First-principles data

Calculations on a surface Ru atom (bonded to 9 Ru, and to Si of the adsorbate; level with the adsorbate-free surface's top heavy atom; one of 3 alike) beside the adsorbed product of the step SiH2Cl* → SiH2* + Cl* (earlier: SiH2Cl2 dissociates at its bond to Cl) on bare (0001)-oriented ruthenium surface (coverage 0.99 per nm²) with RPBE ΔSCF on r²SCAN+rVV10 geometries (remark: its lab check passed, but had no case like this; two H had left the Si atom beforehand, which the equation doesn't show; the product may have lower forms) yield an EB(Ru 3d5/2) (EF = 0, calibrated to one experimental line) of 279.63 eV and a Ru 3d5/2 chemical shift referenced to the substrate's own Ru 3d5/2 line of -0.37 eV.